First-principles data

Crystal	Case	Theory	Remark	Result
amorphous HfO₂ film surface with an areal OH density of 6.7/nm²	reaction O-H* + LaCp3 → O-La(C5H5)2* + CpH (LaCp3 = tris(cyclopentadienyl)lanthanum) at a full inhibitor layer of aniline (bound by aniline + OH* → C6H6N* + H2O; 4.2 per nm²), surface cell area 1.19 nm²	r2SCAN+rVV10	a surface atom is drawn up, over an unknown barrier; an unconfirmed saddle; one patch of a glass that a learned potential made	q_B(reacting O, TS) from Bader charge analysis -1.24 e; q_B(reacting H, TS) from Bader charge analysis 0.37 e; q_B(reacting La, TS) from Bader charge analysis 1.93 e; q_B(reacting C, TS) from Bader charge analysis -0.23 e
amorphous SiO₂ film surface with an areal OH density of 4.1/nm²	reaction Ru(tmm)(CO)3 → Ru(tmm)(CO)2* + CO (Ru(tmm)(CO)3 = tricarbonyl(trimethylenemethane)ruthenium) at a full inhibitor layer of 1,3-diisopropylimidazol-2-ylidene (bound by IiPr + H* → C9H17N2*; 0.7 per nm²), surface cell area 1.45 nm²	r2SCAN+rVV10	an unconfirmed saddle; one patch of a glass that a learned potential made; the slab has a lower form	q_B(reacting O, TS) from Bader charge analysis -1.54 e; q_B(reacting Ru, TS) from Bader charge analysis 0.94 e; q_B(reacting C, TS) from Bader charge analysis 1.14 e
Mo native oxide, modeled as a-MoO₃ with 4.1 OH/nm²	reaction O-[C4H12NSi]* + HfCl4 → O-HfCl3* + [C4H12NSi]Cl at a full inhibitor layer of bis(dimethylamino)dimethylsilane (bound by SiMe2(NMe2)2 + H* → SiC4H12N* + C2H7N; 2.0 per nm²), surface cell area 1.46 nm²	r2SCAN+rVV10	an unconfirmed saddle; one patch of a glass that a learned potential made	q_B(reacting O, TS) from Bader charge analysis -1.03 e; q_B(reacting Si, TS) from Bader charge analysis 2.88 e; q_B(reacting Hf, TS) from Bader charge analysis 2.53 e; q_B(reacting Cl, TS) from Bader charge analysis -0.67 e